Calculated properties

Compound & Symmetry & System & Method & Result \\
\hline
h-BN & P63/mmc & Si on B's site next to Si on B's site, at the measured lattice, charge +1, spin 1/2, about C1 symmetry, nucleus: N with 1 B at 1.43 Å and 2 Si at 1.65 to 1.71 Å, 1.71 Å from the atom with the most spin & HSE06 & ¹⁴N Fermi contact hyperfine constant 20.2 MHz; dipolar hyperfine coupling T of ¹⁴N (A∥ = A$_{iso}$ + 2T) 4.03 MHz; e²Qq/h (¹⁴N) -1.82 MHz; nuclear quadrupole coupling asymmetry η 0.22; ∫(ρ↑ − ρ↓) dV over the atom's Voronoi cell 0.077 electrons; net s-electron spin within the atom's projector augmented-wave sphere 0.007 electrons \\
wurtzite AlN & - & defect pair of a vacancy on the Al sublattice and Al-site Si (VAl–SiAl), charge 0, spin 1, about C1 symmetry, nucleus: N with 3 Al at 1.81 to 1.82 Å, 3.4 Å from the atom with the most spin & PBEsol on HSE06 geometries & ¹⁴N Fermi contact hyperfine constant 6.96 MHz; dipolar hyperfine coupling T of ¹⁴N (A∥ = A$_{iso}$ + 2T) 6.51 MHz; e²Qq/h (¹⁴N) 1.72 MHz; ∫(ρ↑ − ρ↓) dV over the atom's Voronoi cell 0.291 electrons \\